Simulation summary

DFT-HSE06 predicts that the Hf_{La}-O_{i} complex in hexagonal La2O3 (charge +2, spin 1/2, about C1 symmetry, nucleus: La with 8 O at 2.34 to 3.03 Å, 2.77 Å from the atom with the most spin) (remark: the isotropic part lacks core polarization) has a principal ¹³⁹La hyperfine value (smallest in size) of -14.3 MHz, a principal ¹³⁹La hyperfine value (middle in size) of -15.6 MHz and a principal ¹³⁹La hyperfine value (largest in size) of -18.2 MHz.

DFT-HSE06 predicts that the La_{Zr}-Sr_{Hf} complex in Hf1 O4 Zr1 in #7 (polar orthorhombic phase, Hf and Zr in alternate (001) planes, charge 0, spin 1/2, about C1 symmetry, nucleus: La with 8 O at 2.20 to 2.91 Å, part of the defect, 4.7 Å from the atom with the most spin) (remark: the defect's images may have set the spin's place; the isotropic part lacks core polarization) has a principal ¹³⁹La hyperfine value (smallest in size) of 7.30 MHz, a principal ¹³⁹La hyperfine value (middle in size) of 7.78 MHz and a principal ¹³⁹La hyperfine value (largest in size) of 44.4 MHz.